Computed values

At the PET-OMat-S (machine-learned potential) level, a sheet of InS (-1.5% biaxial strain in its plane) shows a lowest optical-branch frequency at the BZ center (negative for an imaginary mode) of 28.66 cm⁻¹.
At the PW91 level, NaCl-type scandium monoarsenide shows a D(E) averaged from about 0.2 eV below to about 0.2 eV above EF of 0.131 states/eV per atom.
According to PET-MAD-S 1.6 (machine-learned potential), ZrTiSi4 (No. 12) (+0.5% biaxial strain in the (010) plane) has an E(ε) − E(0) of 0.533 meV per atom and a half-trace of the in-plane stress tensor (compression negative) of 1.091 GPa.
At the PBEsol level, Ti3AlN4 (R-3m) shows a D(E) averaged from about 0.2 eV below to about 0.2 eV above EF of 0.367 states/eV per atom, a Voigt–Reuss–Hill shear modulus of 197.1 GPa, a VRH-averaged elastic modulus E of 481.0 GPa, a single-crystal elastic constant C11 of 543.6 GPa, a single-crystal elastic constant C12 of 147.6 GPa and a single-crystal elastic constant C13 of 161.8 GPa.
According to optB88-vdW, CoAuAs2S2 (No. 4) has a D(E) averaged from about 0.4 eV below to about 0.4 eV above EF of 0.517 states/eV per atom.
According to PBEsol, a sheet of MoReSe4 (on the lattice of MoReS4) has a work function Φ of 4.22 eV.
According to PBE, Ni3Cu (No. 65) has a magnetic moment per atom of 0.39 μB per atom.
According to r2SCAN, alpha-NbPd3 (+1.6% biaxial strain in the (100) plane) has a D(E) averaged from about 0.2 eV below to about 0.2 eV above EF of 0.456 states/eV per atom, an average band velocity magnitude at EF of 4.745 10⁵ m/s, an E(ε) − E(0) of 5.303 meV per atom and a half-trace of the in-plane stress tensor (compression negative) of 3.409 GPa.
According to MACE-MPA-0 (machine-learned potential), MgCdZn4O6 (No. 8) has a bulk modulus B of 115 GPa.
At the rev-vdW-DF2 level, MoSn2S6 (No. 148) shows a V/N of 21.7 A^3/atom.
At the PBEsol level, Cs2InBiCl6 (No. 123) shows a unit-cell edge length a of 5.517 Å, a unit cell dimension c of 11.06 Å, a density of 3.958 g/cm^3, an average nearest-neighbour interatomic distance of 2.928 Å, a minimum first-shell coordination distance d_min of Cl of 2.709 Å and a maximum distance from Cl to its first-shell neighbors of 2.819 Å.
According to rev-vdW-DF2, GeBi3SbTe7 (No. 156) has a V/N of 33.0 A^3/atom.